Simulation summary

When a defect pair of a Be dopant on a Ga site and a Ga vacancy defect (BeGa–VGa) in β-Ga2O3 (charge -1, spin 1/2, on the Ga site with 4 O at a mean 1.84 Å and the Ga site with 6 O at a mean 2.00 Å, about C1 symmetry, nucleus: Ga with 5 O at 1.87 to 1.99 Å, part of the defect, 3.3 Å from the atom with the most spin) is calculated with DD-PBE0 on HSE06 geometries (remark: this charge is never the stable one; the ground state is unsure), the net spin on the atom (in its Voronoi cell) is -0.001 electrons. We ran PBEsol on HSE06 geometries on a W dopant on a Hf site (WHf) in ferroelectric orthorhombic HfO2 (charge 0, spin 1, about C1 symmetry, nucleus: W with 7 O at 2.04 to 2.25 Å, part of the defect and with the most spin) (remark: the electron may be partly the host's own) and found that its net spin on the atom (in its Voronoi cell) is 1.405 electrons.